ωB97X-D3(BJ) run on gaseous SiCpH3⁻, doublet, anion of: (cyclopentadienyl)silane (remark: the ion is at best metastable) finished: smallest angle subtended at silicon by two bonded hydrogen atoms = 101 degrees, maximum H–Si–H valence angle = 108 degrees